Computed values

amorphous-SiO2/mostly crystalline HfO2 interface with an oxide layer of Dy and Li in a 50:50 ratio by r²SCAN with HSE06's opening (remark: a learned potential made the glass; 4f levels left out) → calculated Eg(slab) 4.966 eV
amorphous-SiO2/mostly crystalline HfO2 interface with an oxide layer of Al and Sc in a 50:50 ratio by r²SCAN with HSE06's opening (remark: a learned potential made the glass) → calculated Eg(slab) 5.064 eV
amorphous-SiO2/mostly crystalline HfO2 interface with an oxide layer of Lu and Zr in a 75:25 ratio by r²SCAN with HSE06's opening (remark: a learned potential made the glass) → calculated Eg(slab) 4.926 eV
amorphous-SiO2/mostly crystalline HfO2 interface with an oxide layer of Dy and Ga in a 50:50 ratio by r²SCAN with HSE06's opening (remark: a learned potential made the glass; 4f levels left out) → calculated Eg(slab) 5.030 eV
amorphous-SiO2/mostly crystalline HfO2 interface with an oxide layer of Mo and V in a 75:25 ratio by r²SCAN with HSE06's opening (remark: a learned potential made the glass) → calculated Eg(slab) 3.029 eV
amorphous-SiO2/mostly crystalline HfO2 interface with an oxide layer of Ce and Dy in a 50:50 ratio by r²SCAN with HSE06's opening (remark: a learned potential made the glass; 4f levels left out) → calculated Eg(slab) 2.758 eV
amorphous-SiO2/mostly crystalline HfO2 interface with an oxide layer of Ba and Ge in a 75:25 ratio by r²SCAN with HSE06's opening (remark: a learned potential made the glass) → calculated Eg(slab) 4.597 eV
amorphous-SiO2/mostly crystalline HfO2 interface with an oxide layer of V and Nb in a 75:25 ratio by r²SCAN with HSE06's opening (remark: a learned potential made the glass) → calculated Eg(slab) 3.106 eV
a-SiO2/largely crystalline HfO2 stack with a dipole layer of 50% Pm/50% Sm oxide, 10.9×10¹⁴ cations cm⁻² by r²SCAN with HSE06's opening (remark: a learned potential made the glass; this method failed its lab check; 4f levels left out) → calculated Eg(slab) 4.844 eV
a-SiO2/largely crystalline HfO2 with a dipole layer of Ta oxide dosed at 3.6×10¹⁴ cations cm⁻² by r²SCAN with HSE06's opening (remark: a learned potential made the glass; this method failed its lab check) → calculated Eg(slab) 4.787 eV
amorphous-SiO2/mostly crystalline HfO2 interface with an oxide layer of Ti and C in a 75:25 ratio by r²SCAN with HSE06's opening (remark: a learned potential made the glass) → calculated Eg(slab) 4.372 eV
amorphous-SiO2/mostly crystalline HfO2 interface with an oxide layer of Cs and Ga in a 75:25 ratio by r²SCAN with HSE06's opening (remark: a learned potential made the glass) → calculated Eg(slab) 3.996 eV